DFT results

HSE predicts that tetragonal Sr$_{3}$Tl in P4/mmm, #123 has a cell volume per atom of 45.3 Å³ per atom.
SevenNet-l3i5 (machine-learned potential) predicts that Hg2Zn3Se4Te in R3m (at 6 GPa) has a cell volume per atom of 25.0 Å³ per atom.